| formula | space group | case | method | remark | result |
|---|---|---|---|---|---|
| Cr1 Mn1 Ru1 Sb1(110) surface | F-43m, cubic | 4.3 Å film | hybrid DFT (HSE06) | - | density of states within about 0.2 eV of the Fermi level 0.215 states/eV per atom; spin polarisation near the Fermi level 55.80 %; largest spin moment on one atom 4.358 μB |
| Sc2SbS | R3m | (11-20) surface, 5.6 Å film | HSEsol | - | density of states within about 0.2 eV of the Fermi level 0.490 states/eV per atom |
| AgCu4 | I4/mmm | (110) surface, 5.6 Å film | DFT (r2SCAN) | doubtful | density of states within about 0.2 eV of the Fermi level 0.337 states/eV per atom |
| Al6 Nb1 Ti1(010) surface | C2/m, monoclinic | 7.6 Å film | DFT (r2SCAN) | - | density of states within about 0.2 eV of the Fermi level 0.563 states/eV per atom |